Simulation summary

Q: What does r2SCAN+rVV10//rev-vdW-DF2 give for SiH3N(CH3)2* → SiH2N(CH3)2* + H* on I-precovered, Si-terminated Mo3Si(110) (5.9 I/nm²) (1.35 nm² cell) (remark: the same calculation in rev-vdW-DF2 missed its lab check on clean surfaces' barriers; the layer rearranges into a higher form than its reference, and a lower one may exist; getting through the layer probably has a higher barrier)?
A: The activation barrier from the adsorbed reactant is 0.91 eV and the energy of the transition state relative to the gas-phase reactant is 0.51 eV.

Q: What does HISS give for O interstitial in amorphous In-Ga-Zn-O (In:Ga:Zn = 3:2:1) (at a site where it rests at charge 0 as a peroxide ion, with O bonded to In at 2.11 Å, In at 2.34 Å, In at 2.56 Å, and O bonded to In at 2.17 Å, In at 2.26 Å, In at 2.31 Å, Fermi level at the conduction band minimum, against ½O2) (remark: a learned potential made the glass; not checked against measurements, and a related check on crystals missed; a single hole may be bound too weakly; one site in one model; includes a lasting rearrangement of the glass)?
A: The formation energy (charge -1) is 0.08 eV.

Task: estimate the PBEsol on rescaled r2SCAN geometries result for an unsupported nanowire of diameter 0.8 nm with its axis along [110], made of cubic ScAl2 [Fd-3m] (15 atoms per repeat, as Al10Sc5).
Answer: largest atomic magnetic moment 0.34 μB, lowest atomic magnetic moment (negative if opposed to the largest) 0.00 μB and net sum of the atomic magnetic moments (per 15-atom cell) 1.07 μB

Task: estimate the HSE06 ΔSCF result for a Si atom (bonded to 1 H at 1.55 Å, 1 O at 1.73 Å and 3 Si at 2.41 to 2.46 Å; bonded to the added H; 0.6 Å into the Si from the interface) at interstitial H (charge -1; 0.3 Å into the Si from the interface) in a stack of Si(110)–SiO2 interface (remark: atoms' shifts narrowly missed their lab check; one small model of the interface; the frozen core made Si's shifts 12% too large in test molecules).
Answer: core-level Si 2p binding-energy shift (relative to the mean line inside the Si without the defect) 0.15 eV

Task: estimate the LAK on r2SCAN geometries result for an O atom (bonded to 3 In and 1 Zn; 2.88 Å from the defect) at interstitial H (charge -1; as a hydroxyl; nearest metals In at 2.4 Å, Zn at 2.5 Å, In at 2.7 Å, In at 2.9 Å and In at 2.9 Å) in amorphous InZnO_x (In/Zn = 5/1) (remark: such values missed their lab check; a learned potential made the glass; it may ionize in a larger cell; metals trap two of the electrons, and in HSE06 such forms are almost never as stable as charge +1).
Answer: quadrupole coupling C_Q of ¹⁷O -2.68 MHz

Task: estimate the r2SCAN result for a Cu–Al defect pair (CuZn–AlZn) in B4 ZnO (charge +1, Cs symmetry, local vibrational mode: the highest of 7, mainly a stretch of O-Al) (remark: its lab check passed, but had no case like this).
Answer: harmonic wavenumber 716 cm-1 and harmonic wavenumber (¹⁸O in place of ¹⁶O at an O 1.77 Å from the defect's Al) 696 cm-1

Task: estimate the r2SCAN molecular dynamics result for one impact of a neutral 25 eV H atom on restructured amorphous Si3N4 with fluorine and NH (incident along the normal, aimed at a point 0.1 Å from the highest Si atom, on a line that passes 0.69 Å from F 0.6 Å above the top and 0.10 Å from Si 0.8 Å below the top, slab at 0 K) (remark: one trajectory, not a mean; a learned potential made the glass).
Answer: greatest depth of the H (below the host's highest atom, negative above it) 0.66 Å, closest approach of the projectile to any F atom 0.77 Å, closest approach of the projectile to any H atom 2.90 Å, closest approach of the projectile to any N atom 1.04 Å, closest approach of the projectile to any Si atom 0.77 Å and greatest recoil energy of any of the slab's Si atoms 1.70 eV

Q: What does r2SCAN give for an O atom (bonded to 1 In and 2 Ga; 2.79 Å from the defect) at interstitial H (charge -1; as a hydroxyl; nearest metals Ga at 2.4 Å, In at 2.7 Å, In at 2.8 Å, Ga at 2.8 Å and In at 3.0 Å) in amorphous InGaO_x (In/Ga = 2/1) (remark: such values missed their lab check; a learned potential made the glass; it may ionize in a larger cell; metals trap two of the electrons, and in HSE06 such forms are almost never as stable as charge +1; the sign means little, as η is near 1)?
A: The quadrupole coupling C_Q of ¹⁷O is 4.38 MHz and the field-gradient asymmetry η is 0.90.

Q: What does HSE06 give for an Y–N defect pair (YTi–NO) in anatase (TiO2) (charge -1, spin 1/2, about C2v symmetry, nucleus: Y with 5 O at 2.12 to 2.24 Å and 1 N at 2.34 Å, part of the defect, 2.34 Å from the atom with the most spin) (remark: this charge is never the stable one)?
A: The net spin on the atom (in its Voronoi cell) is 0.007 electrons, the net s spin on the atom (in its PAW sphere) is -0.001 electrons, the net p spin on the atom (in its PAW sphere) is 0.001 electrons, the net d spin on the atom (in its PAW sphere) is 0.003 electrons and the net f spin on the atom (in its PAW sphere) is 0.002 electrons.

Task: estimate the r2SCAN result for an O atom (bonded to 1 In, 1 Ga and 1 Zn; 2.72 Å from the defect) at an O vacancy with one H 2.2 Å away (charge -1; as H on metal; the missing O was bonded to 1 Ga and 2 Zn; the metals nearest to the vacant site are Zn at 1.6 Å, Ga at 1.7 Å, Zn at 1.7 Å, Zn at 2.7 Å and Zn at 3.3 Å) in a-InGaZnO4 (remark: not checked against measurements; a learned potential made the glass; it may ionize in a larger cell; metals trap two of the electrons, and in HSE06 such forms are almost never as stable as charge +1; without the cell's charged background, about 0.2 eV higher per unit of positive charge; with the core hole its sign may differ).
Answer: initial-state O 1s binding-energy shift (relative to its element's mean in the defect-free film) -0.11 eV and initial-state O 1s binding-energy shift (relative to the same atom without the defect) 0.13 eV

Task: estimate the PBEsol on HSE06 geometries result for Ti on La's site in hexagonal La2O3 [P-3m1] (charge 0, spin 1/2, about Cs symmetry, nucleus: La with 7 O at 2.37 to 2.79 Å, 3.95 Å from the atom with the most spin, mean of 2 alike) (remark: hardly checked against measurements for such a metal; the isotropic part lacks core polarization).
Answer: isotropic ¹³⁹La hyperfine coupling a -3.88 MHz and axial ¹³⁹La hyperfine coupling b (A∥ = a + 2b) 0.60 MHz

Task: estimate the PBEsol result for In/Re(0001) (single adatom) (remark: the same calculation in r2SCAN+rVV10 missed its lab check on metal adatoms).
Answer: adsorption energy from the free atom (negative if bound) -3.345 eV

Task: estimate the r2SCAN result for an O atom (bonded to 2 In and 1 Ga; 2.88 Å from the defect) at an O vacancy holding one H (charge +1; as H on metal; the missing O was bonded to 1 In and 2 Ga; nearest metals Ga at 1.9 Å, In at 2.2 Å, Ga at 2.3 Å, Ga at 3.1 Å and Ga at 3.7 Å) in amorphous InGaO_x (In/Ga = 1/2) (remark: such values missed their lab check; a learned potential made the glass).
Answer: quadrupole coupling C_Q of ¹⁷O 6.02 MHz and field-gradient asymmetry η 0.23

Q: What does r2SCAN give for an O atom (bonded to 1 In and 2 Ga; 3.34 Å from the defect) at interstitial H (charge -1; as a hydroxyl; nearest metals In at 2.3 Å, Ga at 2.5 Å, Ga at 2.6 Å, Ga at 2.7 Å and Zn at 3.0 Å) in In-Ga-Zn oxide (amorphous, 2:3:1 metal atomic ratio) (remark: not checked against measurements; a learned potential made the glass; metals trap two of the electrons, and in HSE06 such forms are almost never as stable as charge +1; includes a lasting rearrangement of the glass; without the cell's charged background, about 0.2 eV higher per unit of positive charge; with the core hole its sign may differ)?
A: The initial-state O 1s binding-energy shift (relative to its element's mean in the defect-free film) is -0.13 eV and the initial-state O 1s binding-energy shift (relative to the same atom without the defect) is -0.39 eV.

Q: What does RPBE//rev-vdW-DF2 give for the reaction Ru(CH3)Cp(CO)2* → Ru(CH2)Cp(CO)2* + H* on Ru(0001) precovered with 6.3 CH3 per nm² (1.59 nm² cell) (remark: the barrier may be too high, as the path starts above the reactants' lowest state; the layer rearranges into a higher form than its reference, and a lower one may exist; the search may have missed a lower arrangement of the layer; any barrier to entering the layer is left out)?
A: The energy of the transition state relative to the gas-phase reactant is 2.29 eV.

Task: estimate the r2SCAN on r2SCAN+rVV10 geometries result for a free-standing (001) slab of polar orthorhombic (Pca21) ZrO2 with 6 cation layers (polar axis c, 1×2 cell, with 2 × (OH⁻ added on the positive face and H⁺ added on the negative face), doped with 1 Mg for Zr and 1 O vacancy per 53 Å² cell, dopants in the outermost cation layer at the polarization's positive face) (remark: not checked against measurements; the doped film is only metastable; includes a lasting rearrangement of the host).
Answer: solution energy (taking up rock-salt MgO and giving off monoclinic ZrO2) 0.319 eV per Mg

Task: estimate the result of a mean-field microkinetic model on optB88-vdW//rev-vdW-DF2 (worse than guessing on published processes) for thermal ALD of Rh on Rh(111) from Rh(MeCp)(chd), then O2, then H2 (doses: 10 Pa for 2 s then 100 Pa for 10 s then 100 Pa for 10 s, with 5 s purges, chd: 1,3-cyclohexadiene) (remark: this model missed its lab check; the model has no sink for the precursor's carbon, so any that stays limits growth).
Answer: lowest temperature of the ALD window (scanned from 50 to 400 °C) 100 °C

Task: estimate the r2SCAN result for an In atom (bonded to 5 O; 2.64 Å from the defect) at an O vacancy holding one H (charge -1; as H on metal; the missing O was bonded to 3 In and 1 Ga; nearest metals Ga at 1.9 Å, In at 2.4 Å, In at 2.6 Å, In at 2.7 Å and In at 3.1 Å) in amorphous In-Ga oxide (In:Ga = 1:1) (remark: such values missed their lab check, which had only other elements; a learned potential made the glass; it may ionize in a larger cell; metals trap two of the electrons, and in HSE06 such forms are almost never as stable as charge +1; includes a lasting rearrangement of the glass).
Answer: quadrupole coupling C_Q of ¹¹⁵In 125 MHz and field-gradient asymmetry η 0.63

Q: What does rev-vdW-DF2 give for AlI3 on Al/Co-terminated CoAl(110) with 6.6 preadsorbed Cl atoms/nm² (0.91 nm² cell) (remark: this method missed its lab check on clean surfaces; the layer rearranges into a higher form than its reference, and a lower one may exist; an adsorbate has partly split; it may split as it lands; a ligand has nearly left the adsorbed molecule)?
A: The change in adsorption energy from the clean surface (positive if weaker) is 1.97 eV.

Task: estimate the r2SCAN result for Mg diffusing along a symmetric Σ5 (310)[001] tilt boundary in BCC molybdenum (remark: this method missed its lab check; may depend on the cell's width).
Answer: activation energy including any defect formation (along [001]) 2.99 eV, activation energy including any defect formation (along [1-30]) 2.99 eV, activation energy in the easiest direction minus the bulk's -1.33 eV and activation energy in the easiest direction minus the bulk's, plus the segregation energy -1.56 eV

Q: What does PBEsol ΔSCF on r2SCAN+rVV10 geometries give for a C atom (in C5H16NSi, which has no bond to the surface; bonded to 3 H and Si; C-Si 1.85 Å; one of 2 alike) of reacted SiMe3(NMe2) (turned into C5H16NSi (with H from the slab, with no bond to the surface)) on SiO2(10-10) (α-quartz) hydroxylated with 7.6 vicinal silanols per nm² (coverage 0.76 per nm²) (remark: its lab check passed, but had no case like this; other products may be lower)?
A: The core-level C 1s binding energy (from the vacuum level of the adsorbate-free surface, calibrated to one measured line) is 290.41 eV.

Task: estimate the PBEsol result for the band of the Si-H stretch of SiH bonded to three Si (2 modes per cell) beside the reacting site before the step B2H6(g) → BH3* + BH3(g) (at two neighbouring top atoms (bare Si and bare Si)) on otherwise H-covered Si(111) (1.2 nm² cell) (remark: not checked against measurements).
Answer: infrared intensity (per cell, field normal to the surface) 20 km/mol

Q: What does r2SCAN+rVV10 give for O2 adsorbate on a clean NiO(100) substrate (coverage 0.73 per nm², intact) (remark: not checked against measurements; no Hubbard U)?
A: The adsorption energy (negative if bound) is -0.51 eV.

Task: estimate the PBEsol on HSE06 geometries result for a N–N defect pair (NO–NO) in rutile GeO2 (charge -1, spin 1/2, about C1 symmetry, nucleus: O with 3 Ge at 1.85 to 1.91 Å, 2.71 Å from the atom with the most spin).
Answer: isotropic ¹⁷O hyperfine coupling a -1.73 MHz, axial ¹⁷O hyperfine coupling b (A∥ = a + 2b) -2.63 MHz, quadrupole coupling eQVzz/h of ¹⁷O 7.31 MHz and net spin on the atom (in its Voronoi cell) 0.013 electrons

Q: What does r2SCAN on HSE06 geometries give for a Nb–Ge defect pair (NbZr–GeZr) in monoclinic ZrO2 [P21/c] (charge 0, spin 1/2, about C1 symmetry, nucleus: Zr with 7 O at 2.05 to 2.28 Å, 3.65 Å from the atom with the most spin) (remark: this charge is never the stable one)?
A: The net spin on the atom (in its Voronoi cell) is 0.013 electrons.

Task: estimate the HISS result for V_Si near the interface of HfO2-capped SiO2 on Si(001) (7.2 Å into the Si from interface 1, the upper (001) face of Si against SiO2, at a site bonded to 4 Si) (remark: one site in one model; shallow levels aren't counted; a nearby site is lower; a lower state of another sort isn't counted; the defect moves or rebonds away from this site).
Answer: stable charge with the Fermi level at the VBM of Si 1 e and stable charge with the Fermi level at the CBM of Si -2 e

Task: estimate the r2SCAN result for a Zn interstitial defect (Zn_{i}) in zinc-blende GaP [F-43m] (in the lowest form on its migration path) (remark: a rival form or path lies close; not checked against measurements).
Answer: lowest principal value of the elastic dipole (positive if it expands the crystal) (charge 0) 8.2 eV, middle principal value of the elastic dipole (positive if it expands the crystal) (charge 0) 8.2 eV and highest principal value of the elastic dipole (positive if it expands the crystal) (charge 0) 10.9 eV

Task: estimate the DD-r2SCAN result for a N–La defect pair (NO–LaZr) in zircon-type ZrSiO4 (in its lowest form at each charge) (remark: the pair may not be bound; not checked against measurements).
Answer: lowest principal value of the elastic dipole (positive if it expands the crystal) (charge -2, Fermi level at the valence band top) 30.2 eV, middle principal value of the elastic dipole (positive if it expands the crystal) (charge -2, Fermi level at the valence band top) 30.2 eV and highest principal value of the elastic dipole (positive if it expands the crystal) (charge -2, Fermi level at the valence band top) 36.9 eV

Task: estimate the BEEF-vdW on rescaled rev-vdW-DF2 geometries result for inward diffusion of O at the Si/Ti-terminated TiSi(210) surface (axes b < c < a, the most weakly bound atom of an adsorbed layer of 5.1 O atoms/nm² (5 per cell), with the others left on the surface, from its most stable site on the surface to that up to 2.15 Å deep) (remark: not checked against measurements; the saddle leads to a state with a displaced host atom).
Answer: overall barrier (without zero-point energy) 1.87 eV

Q: What does B3LYP-D4/C-PCM with 12 explicit outer waters give for [Rh(NH3)(OH)(H2O)4]2+ (solvent: water) (octahedral, singlet)?
A: The mean bond length from Rh to ammonia is 2.032 Å, the mean bond length from Rh to hydroxide is 2.007 Å, the mean bond length from Rh to water is 2.074 Å, the number of hydrogen bonds donated to the outer waters is 8 and the number of hydrogen bonds accepted from the outer waters is 3.

Q: What does r2SCAN on HSE06 geometries give for Cl on C's site next to P on C's site in 4H-SiC [P63mc] (4H polytype, charge -1, spin 1/2, on the hexagonal site of C and the quasi-cubic site of C, about C1 symmetry, nucleus: P with 4 Si at 2.10 to 2.15 Å, part of the defect, 4.85 Å from the atom with the most spin) (remark: probably depends on the cell's size; the isotropic part lacks core polarization)?
A: The isotropic ³¹P hyperfine coupling a is -1.02 MHz and the axial ³¹P hyperfine coupling b (A∥ = a + 2b) is 0.10 MHz.

Task: estimate the HSE06 result for a Nb-for-Al substitution (NbAl) in luzonite-type AlGa3As4 (an ordered alloy).
Answer: zero phonon line (electron capture at charge +1) 1.29 eV, relaxation energy (electron capture at charge +1) 0.12 eV, mean phonon energy (electron capture at charge +1) 27 meV, lower bound on the Huang Rhys factor (electron capture at charge +1) 4.4, classical barrier to nonradiative capture (electron capture at charge +1) 2.87 eV and emission peak if radiative (electron capture at charge +1) 1.17 eV